clean Si(001)-2×1 with rebonded SB steps, reaction SiH2Cl2(g) → SiHCl2* + H* (dissociative adsorption) at two neighbouring rebonded atoms at a step's foot (bare Si and bare Si), 4.73 nm² cell by transition-state theory on HSE06-D3(BJ)//r²SCAN+rVV10 (remark: r2SCAN+rVV10 missed its lab check on barriers; the steps were kept buckled, though a level form with spins is lower in some methods) → log10 of the rate in s⁻¹ per unoccupied site for gas-phase reactant at 1 Torr crossing the barrier at 800 °C 4.1, log10 of the rate in s⁻¹ per unoccupied site for gas-phase reactant at 1 Torr crossing the barrier at 1000 °C 3.8, log10(k/s⁻¹) from the adsorbed state at 400 °C 10.8, log10(k/s⁻¹) from the adsorbed state at 600 °C 11.0, log10(k/s⁻¹) from the adsorbed state at 800 °C 11.2, log10(k/s⁻¹) from the adsorbed state at 1000 °C 11.4